β-Si3N4(0001) with 6.0 OH/nm² and 6.0 NH/nm², band of the bend of NH bonded to two Si (mixed with the antisymmetric Si-N stretch of NH bonded to two Si; 2 modes per cell) at the reacting site after the step O-H* + HfCl4 → O-HfCl3* + HCl, lateral cell size 1.5 nm²
functional: r2SCAN+rVV10
remark: such values missed their lab check in r2SCAN+rVV10; the product may have lower forms
harmonic wavenumber of the band's lowest mode: 1186 cm-1
harmonic wavenumber of the band's highest mode: 1195 cm-1
harmonic wavenumber (as seen by a field normal to the surface): 1195 cm-1
harmonic wavenumber (as seen by a field parallel to the surface): 1188 cm-1

amorphous SiO2 surface with an OH density of 4.1 nm⁻², reaction O-H* + O-NbCl4* → (O)2NbCl3* + HCl (later ligand exchange; following O-H* + NbCl5 → O-NbCl4* + HCl; the grafted Nb is bonded to one O and one OH of the surface), 1.45 nm² slab cell
functional: ωB97M-V//r2SCAN+rVV10 with a CCSD(T) cluster correction
remark: r2SCAN+rVV10 missed its lab check on barriers; a higher saddle may lie on the way; one patch of a glass that a learned potential made
activation barrier: 0.65 eV
reverse barrier (from the adsorbed products): 0.25 eV
overall barrier (largest rise from any state to a later one, desorption included): 0.76 eV

cubic BN, Si–vacancy complex (Si_B–V_B), charge 0, spin 1, about Cs symmetry, nucleus: B with 4 N at 1.52 to 1.59 Å, 3.06 Å from the atom with the most spin, mean of 2 alike
functional: PBEsol on HSE06 geometries
isotropic ¹¹B hyperfine coupling a: -4.27 MHz
axial ¹¹B hyperfine coupling b (A∥ = a + 2b): 1.14 MHz
quadrupole coupling eQVzz/h of ¹¹B: -0.53 MHz
net spin on the atom (in its Voronoi cell): 0.004 electrons

C (Fd-3m, no. 227), Se at a substitutional site, net magnetization 1 μB (q = +1), 0 μB (q = 0)
functional: DD-r2SCAN
remark: such values missed their lab check
vertical emission energy if radiative (electron capture at charge +1): 1.10 eV
vertical photoionization energy (electron release from charge 0): 1.92 eV
vertical emission energy if radiative (hole capture at charge 0): 3.67 eV
vertical photoionization energy (hole release from charge +1): 4.48 eV

cleavage of the ring–SiI2 bond in cyclo[CH(SiI2)CHCHCHCH]*, giving (Cp)* and SiI2*, on the (131) face of the C54 phase of TiSi2 terminated by Si/Ti (axes a < b < c)
functional: harmonic transition-state theory on RPBE//rev-vdW-DF2
log10 of the forward rate constant in s⁻¹ (200 °C): 7.0
log10 of the forward rate constant in s⁻¹ (300 °C): 8.1
log10 of the forward rate constant in s⁻¹ (400 °C): 8.9
log10 of the backward rate constant in s⁻¹ (300 °C, per site at unit coverages): -1.5

first intermediate in the aqueous cleavage of the Ge-N bond of GeF3-NHGe(OH)3 (a cluster model of the oxidised surface of a nitride of Ge) by HF2⁻, 3 further explicit waters, etchant at 1 mol/L, associative path; at this point: adduct
functional: B3LYP-D4/C-PCM
Ge-N distance (bond to the leaving group): 1.817 Å
Ge-O distance (new bond): 1.863 Å
angle between the new bond and the bond to the leaving group: 123 degrees

cubic In2O3, C at the O position, charge +3, spin 1/2, about C1 symmetry, nucleus: In with 6 O at 2.13 to 2.20 Å, 6.4 Å from the atom with the most spin
functional: HSE06
remark: this charge is never the stable one
quadrupole coupling eQVzz/h of ¹¹⁵In: -117 MHz
field-gradient asymmetry η: 0.56
net spin on the atom (in its Voronoi cell): 0.004 electrons
net s spin on the atom (in its PAW sphere): 0.002 electrons
net p spin on the atom (in its PAW sphere): 0.001 electrons
net d spin on the atom (in its PAW sphere): 0.001 electrons

one helium atom introduced into the amorphous Ta2N structure, one supercell, highest-energy transition state of the easiest percolating path, with Ta atoms at 1.82, 2.05 and 2.19 Å
functional: r2SCAN
remark: a learned potential made the glass; no mode is imaginary here, as the unstable one also moves the host
vibrational frequency of He in the fixed host (lowest of three modes): 224 cm⁻¹
vibrational frequency of He in the fixed host (middle of three modes): 610 cm⁻¹
vibrational frequency of He in the fixed host (highest of three modes): 900 cm⁻¹

monoclinic HfO2 (P21/c), Mg on Hf's site next to interstitial Li, charge 0, spin 1/2, about C1 symmetry, nucleus: Hf with 7 O at 2.03 to 2.23 Å, 2.18 Å from the atom with the most spin
functional: r2SCAN on HSE06 geometries
remark: this charge is never the stable one; the isotropic part lacks core polarization
isotropic ¹⁷⁷Hf hyperfine coupling a: -16.6 MHz
axial ¹⁷⁷Hf hyperfine coupling b (A∥ = a + 2b): -0.64 MHz

In-Ga-Zn oxide (amorphous, 4:1:1 metal atomic ratio), In atom (bonded to 5 O; 2.60 Å from the defect) at two interstitial H from a split H2 (charge 0; as one H on metal and a hydroxyl; the metals nearest to either H are In at 1.8 Å, In at 2.6 Å, In at 2.6 Å, In at 2.6 Å and In at 2.7 Å)
functional: r2SCAN
remark: not checked against measurements; a learned potential made the glass; with the core hole its sign may differ
initial-state In 1s binding-energy shift (relative to its element's mean in the defect-free film): -0.07 eV
initial-state In 1s binding-energy shift (relative to the same atom without the defect): 0.28 eV

Si2H6 adsorbed on Si-terminated TaSi2(10-12) precovered with 7.9 Br per nm², simulation cell of 1.53 nm² in the surface plane
functional: r2SCAN+rVV10//rev-vdW-DF2
remark: the same calculation in rev-vdW-DF2 missed its lab check on clean surfaces; the surface itself rearranges; it may split as it lands; the layer has a lower arrangement that the search missed; may include a further rebuilding of the surface
adsorption energy (negative if bound): -0.30 eV

bare Ta(110), ordered monolayer of the alkyne C14H26 (R-C≡CH → RCC* + ½ H2, R = dodecyl), 5.21 molecules per nm², 2 per cell
functional: r2SCAN+rVV10 on rev-vdW-DF2 geometries
remark: not checked against measurements
reaction energy per molecule (from the uncoated surface and the gas, negative if favourable): -5.16 eV
work function of the uncoated surface: 5.00 eV

third transition state in the aqueous cleavage of the Si-N bond of Si(OH)2F-NHSiH3 (a cluster model of silicon nitride) by HF with H3PO4, 3 further explicit waters, etchant at 1 mol/L, its parts already together, associative path; at this point: Si-O breaks
functional: ωB97M-V/SMD//B3LYP-D4
Si-N Wiberg bond order (bond to the leaving group): 0.47
intrinsic atomic orbital charge on the central Si: 1.91 e
intrinsic atomic orbital charge on the leaving N: -0.93 e

monoclinic HfO2(001) on amorphous SiO2, O atom (bonded to 1 O at 1.44 Å, 1 Hf at 2.06 Å and 1 Y at 2.44 Å; bonded to the added Y; 0.6 Å into the monoclinic HfO2 from the interface) at Y on Hf's site (charge +1; 1.0 Å into the monoclinic HfO2 from the interface) in a stack
functional: HSE06 ΔSCF
remark: atoms' shifts narrowly missed their lab check; one small model of the interface
core-level O 1s binding-energy shift (relative to the same atom without the defect): 3.12 eV

dissociation of BH2N(C(CH3)(NCH3))(CH3)* into Me-amd* and BH2* on Co(0001), Me-amd: N,N'-dimethylacetamidinate
functional: r2SCAN+rVV10//rev-vdW-DF2
remark: not checked against measurements; a lower, chelated state may have been missed
reaction energy (each species adsorbed separately): 0.82 eV

nickel impurity at the CSL Σ3 (111)[1-10] symmetric tilt boundary in face-centred cubic aluminum, solute coverage of one atom per 0.83 nm²
functional: RPBE
remark: the same calculation in r2SCAN missed its lab check; may depend on the cell's size
segregation energy from a substitutional site in bulk Al (negative if bound) (most stable site): 0.00 eV

β-Ga2O3 (C2/m, no. 12), K at the Ga position, charge +1, spin 3/2, on the Ga site with 4 O at a mean 1.84 Å, about C1 symmetry, nucleus: O with 3 Ga at 1.86 to 1.99 Å, 5.31 Å from the atom with the most spin
functional: HSE06
remark: a lower, rearranged state exists
principal ¹⁷O hyperfine value (smallest in size): 2.88 MHz
principal ¹⁷O hyperfine value (middle in size): 2.97 MHz
principal ¹⁷O hyperfine value (largest in size): -47.6 MHz
core-polarization part of the isotropic ¹⁷O hyperfine coupling: 14.5 MHz

wurtzite GaN (P63mc), Mn on Ga's site next to Sn on Ga's site, in its lowest form at each charge
functional: r2SCAN
remark: the pair may not be bound; not checked against measurements
relaxation volume (charge +2, Fermi level at the valence band top): 7.8 Å³
relaxation volume (charge +2, Fermi level at the conduction band bottom): 19.2 Å³
slope of the formation energy with tensile biaxial strain in the (001) plane (charge +2, Fermi level at the valence band top): -229 meV/%
slope of the formation energy with tensile strain under uniaxial stress along [100] (charge +2, Fermi level at the valence band top, minimum over orientations): -105 meV/%
slope of the formation energy with tensile strain under uniaxial stress along [100] (charge +2, Fermi level at the valence band top, maximum over orientations): -54 meV/%

Si(100)-(2×1):H (one H per dimer atom), reaction Si-H* + TaCl5 → Si-Cl* + TaHCl4 (ligand's swap with surface hydrogen), periodic cell with a 1.18 nm² cross section
functional: rev-vdW-DF2//r2SCAN+rVV10
remark: not checked against measurements
adsorption energy before reaction (negative if bound): -0.77 eV
reaction energy (from the separated reactants to the separated products): 0.34 eV
reaction energy (from the separated reactants to the adsorbed products, before desorption): -0.09 eV
desorption energy of the gaseous product: 0.43 eV

pristine tungsten (110) substrate, surface W atom (bonded to 10 W, and to F of the adsorbate; level with the adsorbate-free surface's top heavy atom; one of 8 alike) beside the adsorbed product of the step WF4* → WF3* + F* (earlier: WF6 dissociates at its bond to F, then the fragment gives F to the face), areal coverage of 0.88 per square nanometer
functional: PBEsol ΔSCF on r2SCAN+rVV10 geometries
remark: its lab check passed, but had no case like this; the product may have lower forms
core-level W 4f7/2 binding energy (from the Fermi level, calibrated to one measured line): 31.43 eV
core-level W 4f7/2 binding-energy shift (relative to the substrate's own line): 0.04 eV

amorphous Ga-Zn oxide (Ga:Zn = 1:1), Zn atom (bonded to 4 O at 1.89 to 2.14 Å), defect-free, quenched sample 3
functional: r2SCAN
remark: such values missed their lab check; a learned potential made the glass
quadrupole coupling C_Q of ⁶⁷Zn: 18.0 MHz
field-gradient asymmetry η: 0.56

Si0.5Ge0.5(100)-(2×1), with one F on each dimer atom, etch step F2(g) → F (on a further Si and a further Ge) + F (on the site's own Ge), with the surface's Si-Ge parted (the first reaction of F2 near the Ge-Ge back bond of (*Ge)GeF3; once the site has reacted with 2 F2), 1.22 nm² cell
functional: r2SCAN+rVV10
remark: one random arrangement of the alloy
zero-point correction to the adsorption energy before reaction: 0.02 eV
zero-point correction to the reaction energy (from the separated reactants to the product): 0.05 eV

O vacancy near the amorphous SiO2/β-Ga2O3(010) interface, 2.4 Å into the β-Ga2O3 layer from interface 1, site with 4 gallium neighbours
functional: TASK
remark: one site in one model; the same calculation in HSE06 missed its lab check
transition level above valence band of β-Ga2O3 (+2/0): 2.61 eV

clean (100) surface of germanium with p(2×2) ordering of buckled dimers, Cl atom (in Cl3Ti; bonded to Ti; Cl-Ti 2.19 Å) of the adsorbed product of the step TiCl4 → TiCl3* + Cl*, areal coverage of 0.78 per square nanometer
functional: r2SCAN ΔSCF on r2SCAN+rVV10 geometries
remark: not checked against measurements; the product may have lower forms; less sure, as electrons probably drifted into a level that the hole pulls down
core-level Cl 2p3/2 binding-energy shift (relative to Cl bonded to Ti in gaseous TiCl4): -2.14 eV
final-state (screening) part of the Cl 2p3/2 shift (relative to Cl bonded to Ti in gaseous TiCl4): -2.03 eV

rhombohedral perovskite AlLaO3, Mn at the Al position, net magnetization 3 μB (q = +1), 4 μB (q = 0)
functional: HISS
mass-weighted displacement ΔQ between the charge states (+1/0): 2.56 amu^½ Å
largest displacement of an atom between the charge states (+1/0): 0.19 Å

4H-SiC (P6_3mc, no. 186), B–C complex (B_Si–C_Si), charge-state-specific ground-state geometry
functional: r2SCAN
remark: the pair may not be bound; not checked against measurements
relaxation volume (charge -1, Fermi level at the valence band top): -15.8 Å³
relaxation volume (charge -1, Fermi level at the conduction band bottom): -16.1 Å³
slope of the formation energy with tensile biaxial strain in the (001) plane (charge -1, Fermi level at the valence band top): 448 meV/%
slope of the formation energy with tensile strain under uniaxial stress along [100] (charge -1, Fermi level at the valence band top, minimum over orientations): 178 meV/%
slope of the formation energy with tensile strain under uniaxial stress along [100] (charge -1, Fermi level at the valence band top, maximum over orientations): 182 meV/%

Al substituting for Mo at the coincidence interface of tetragonal MoSi2(110) with TiN(001), one solute atom per 1.06 nm², matched at 6:12 surface cells, rotated by 1.7°, TiN strained by 2.7% and -3.8%
functional: PBEsol
remark: not checked against measurements; an idealized interface, with no sites tried inside the TiN; a lower, rearranged form isn't counted
segregation energy from a substitutional site in bulk MoSi2 (negative if bound) (most stable site): -2.14 eV

SnSSe on PtSe2 with the S plane at the interface (S-Sn-Se upward), AbC CbA stacking, registry given bottom first, anions in caps, strained to a shared lattice constant a
functional: rev-vdW-DF2
remark: not checked against measurements; rough, as the gap is nearly or fully closed; sensitive to the choice of valence shells
energy relative to AbC AcB stacking: 80.77 meV per unit cell
interlayer spacing between the facing atomic planes: 3.642 Å

pristine (111) facet of Ag, ordered monolayer of the phosphonic acid C4H11O3P (R-PO(OH)2 → RPO3* + H2, R = butyl)
functional: optB88-vdW on rev-vdW-DF2 geometries
remark: this kind of calculation missed its lab check
packing density with the lowest energy per molecule (out of 3.47, 3.97 and 4.63): 3.47 molecules/nm²

clean NiSi(010) (Pnma setting, b the shortest axis), N atom (bonded to H and 2 C, and to Si of the surface) of intact adsorbed pyrrole, areal coverage of 0.89 per square nanometer
functional: PBEsol ΔSCF on r2SCAN+rVV10 geometries
remark: its lab check passed, but had no case like this; the thin slab distorts; the surface is metastable, as it has a lower form
core-level N 1s binding energy (from the Fermi level, calibrated to one measured line): 400.65 eV

In-Ga-Zn oxide (amorphous, 1:4:1 metal atomic ratio), O atom (bonded to 2 In and 1 Ga; 2.52 Å from the defect) at an O vacancy (charge +2; the missing O was bonded to 1 In and 2 Ga; nearest metals In at 1.8 Å, Ga at 2.2 Å, Ga at 2.5 Å, In at 3.2 Å and Ga at 3.5 Å)
functional: HSE06 on r2SCAN geometries
remark: such values missed their lab check; a learned potential made the glass; includes a lasting rearrangement of the glass
quadrupole coupling C_Q of ¹⁷O: 7.16 MHz

CaSi2 (R-3m, no. 166), N–vacancy complex (N_i–V_Ca), in a hole beside the vacant site
functional: r2SCAN
remark: not checked against measurements; probably only metastable against splitting into two defects
formation energy relative to that of N's most stable site (extreme Ca-rich limit, where a native defect costs no energy): 3.50 eV
formation energy relative to that of N's most stable site (extreme Si-rich limit, where a native defect costs no energy): 0.69 eV
formation energy relative to that of N's most stable site (chemical potentials midway between their two extremes): 2.09 eV